Simulation summary

We ran r2SCAN+rVV10 on a surface N atom (bonded to 3 Al, and to Hf of the adsorbate; 0.2 Å above the adsorbate-free surface's top heavy atom) beside reacted Hf(NEtMe)4 (split into C9H24HfN3 (on Al and N) and C3H8N (on Al)) on bare AlN (10-10) substrate (0.59 nm⁻² coverage) (remark: other products may be lower) and found that its min. N-Al bond distance is 1.89 Å, its longest N–Al bond is 1.97 Å and its length of the N-Hf bond to the adsorbed species is 2.25 Å.